We ran WC on LaScO3 in P3m1 (remark: doubtful: it includes the strain energy of another functional's geometry) and found that its heat of formation is -3.52 eV atom⁻¹. We ran PBE+D3(BJ) on Zr2S3Se in P3m1 (at 1 GPa) and found that its lattice parameter a is 3.646 angstrom, its unit-cell edge length c is 11.56 angstrom, its volumetric mass density is 4.462 g/cc, its average nearest-neighbour interatomic distance is 2.571 angstrom and its average Zr-site bond length (6 nearest neighbors) is 2.583 angstrom.